Calculated properties

## a-Ga-Zn-O (cation ratio Ga:Zn = 2:1), Ga atom (bonded to 4 O; 2.94 Å from the defect) at interstitial H (charge -1; as a hydroxyl; nearest metals Ga at 2.4 Å, Zn at 2.5 Å, Zn at 2.6 Å, Zn at 2.6 Å and Ga at 2.7 Å)
r2SCAN meta-GGA results
remark: not checked against measurements; a learned potential made the glass; metals trap two of the electrons; includes a lasting rearrangement of the glass; without the cell's charged background, about 0.2 eV higher per unit of positive charge; with the core hole its sign may differ
initial-state ΔBE(Ga 1s) vs. the Ga mean in the defect-free film: 0.07 eV
initial-state gallium 1s core-electron binding energy minus that of the same atom without the defect: 0.46 eV

## a-In-Ga-O (cation ratio In:Ga = 1:5), Ga atom (bonded to 4 O; 3.47 Å from the defect) at an O vacancy (charge +2; the missing O was bonded to 3 Ga; nearest metals Ga at 1.9 Å, Ga at 1.9 Å, Ga at 2.0 Å, Ga at 3.5 Å and Ga at 3.6 Å)
r2SCAN meta-GGA results
remark: not checked against measurements; a learned potential made the glass; without the cell's charged background, about 0.2 eV higher per unit of positive charge; with the core hole its sign may differ
initial-state ΔBE(Ga 1s) vs. the Ga mean in the defect-free film: 0.14 eV
initial-state gallium 1s core-electron binding energy minus that of the same atom without the defect: 0.45 eV

## a-In–Ga–Zn–O with cation ratio In:Ga:Zn = 1:4:1, Ga atom (bonded to 5 O; to 4 O without the defect; 2.53 Å from the defect) at interstitial H (charge -1; as a hydroxyl; nearest metals Ga at 2.3 Å, Ga at 2.5 Å, Ga at 2.5 Å, Ga at 2.6 Å and Ga at 2.7 Å)
r2SCAN meta-GGA results
remark: not checked against measurements; a learned potential made the glass; it may ionize in a larger cell; metals trap two of the electrons, and in HSE06 such forms are almost never as stable as charge +1; without the cell's charged background, about 0.2 eV higher per unit of positive charge; with the core hole its sign may differ
initial-state ΔBE(Ga 1s) vs. the Ga mean in the defect-free film: 0.42 eV
initial-state gallium 1s core-electron binding energy minus that of the same atom without the defect: 0.43 eV

## a-Ga-Zn-O (cation ratio Ga:Zn = 5:1), Ga atom (bonded to 4 O; to 5 O without the defect; 2.18 Å from the defect) at an O vacancy (charge +2; the missing O was bonded to 3 Ga; nearest metals Ga at 2.2 Å, Ga at 2.5 Å, Ga at 2.6 Å, Ga at 3.1 Å and Zn at 3.1 Å)
r2SCAN meta-GGA results
remark: not checked against measurements; a learned potential made the glass; without the cell's charged background, about 0.2 eV higher per unit of positive charge; with the core hole its sign may differ
initial-state ΔBE(Ga 1s) vs. the Ga mean in the defect-free film: 0.41 eV
initial-state gallium 1s core-electron binding energy minus that of the same atom without the defect: 0.66 eV

## amorphous Ga2O3, Ga atom (bonded to 5 O; 2.82 Å from the defect) at an O vacancy (charge +2; the missing O was bonded to 3 Ga; nearest metals Ga at 1.7 Å, Ga at 2.1 Å, Ga at 2.8 Å, Ga at 3.1 Å and Ga at 3.6 Å)
r2SCAN meta-GGA results
remark: not checked against measurements; a learned potential made the glass; includes a lasting rearrangement of the glass; without the cell's charged background, about 0.2 eV higher per unit of positive charge; with the core hole its sign may differ
initial-state ΔBE(Ga 1s) vs. the Ga mean in the defect-free film: 0.02 eV
initial-state gallium 1s core-electron binding energy minus that of the same atom without the defect: 0.28 eV

## a-Ga-Zn-O (cation ratio Ga:Zn = 1:1), Ga atom (bonded to 4 O; 3.80 Å from the defect) at an O vacancy holding two H (charge +2; as one H on metal and a hydroxyl; the missing O was bonded to 2 Ga and 1 Zn; nearest metals Ga at 1.8 Å, Zn at 2.2 Å, Ga at 2.9 Å, Zn at 3.1 Å and Ga at 3.2 Å)
r2SCAN meta-GGA results
remark: not checked against measurements; a learned potential made the glass; without the cell's charged background, about 0.2 eV higher per unit of positive charge; with the core hole its sign may differ
initial-state ΔBE(Ga 1s) vs. the Ga mean in the defect-free film: -0.19 eV
initial-state gallium 1s core-electron binding energy minus that of the same atom without the defect: 0.03 eV

## a-In-Ga-O (cation ratio In:Ga = 1:1), Ga atom (bonded to 4 O; to 5 O without the defect; 2.83 Å from the defect) at an O vacancy holding one H (charge +1; as H on metal; the missing O was bonded to 1 In and 2 Ga; nearest metals Ga at 1.6 Å, In at 2.2 Å, Ga at 2.8 Å, In at 3.4 Å and Ga at 3.6 Å)
r2SCAN meta-GGA results
remark: not checked against measurements; a learned potential made the glass; includes a lasting rearrangement of the glass; without the cell's charged background, about 0.2 eV higher per unit of positive charge; with the core hole its sign may differ
initial-state ΔBE(Ga 1s) vs. the Ga mean in the defect-free film: -0.27 eV
initial-state gallium 1s core-electron binding energy minus that of the same atom without the defect: -0.25 eV

## amorphous Ga-Zn oxide (Ga:Zn = 1:2), Ga atom (with a share of the trapped electrons; neighbours O at 1.94, 1.94 and 2.02 Å; nearest metal Zn at 2.43 Å; 1.6 Å from the defect) at an O vacancy holding one H (charge -1; as H on metal; the missing O was bonded to 1 Ga and 2 Zn; nearest metals Zn at 1.5 Å, Ga at 1.6 Å, Zn at 1.9 Å, Ga at 3.2 Å and Zn at 3.2 Å)
r2SCAN meta-GGA results
remark: not checked against measurements; a learned potential made the glass; metals trap two of the electrons, and in HSE06 such forms are almost never as stable as charge +1; without the cell's charged background, about 0.2 eV higher per unit of positive charge; with the core hole its sign may differ
initial-state ΔBE(Ga 1s) vs. the Ga mean in the defect-free film: -0.16 eV
initial-state gallium 1s core-electron binding energy minus that of the same atom without the defect: -0.07 eV